1. intermetallic Li6LaSc in P4/mmm: PET-OMAD-S (machine-learned potential) (remark: doubtful: it relaxed to a cell whose proportions differ from the given one's by over 8%) volume 23 Å³ per atom
2. InAlS2 in I-42d: rev-vdW-DF2 volume 24 Å³ per atom